When Sr3Cu2Zn4 in P-6m2 is calculated with r²SCAN, the mean Bader basin volume (Sr) is 20.7 Å³, the mean Bader basin volume (Cu) is 25.1 Å³ and the mean Bader basin volume (Zn) is 26.4 Å³.